Computed values

crystal & symmetry & system & functional & calculated smallest direct gap [eV] & energy relative to the unstrained cell [meV/atom] & uniaxial stress, positive in tension [GPa] \\
\hline
Ga$_2$MgN$_4$Sn & Pmm2 & -3.6% axial strain along [010] at fixed cross-section & HSE06 & 1.967 & 15.87 & -11.43 \\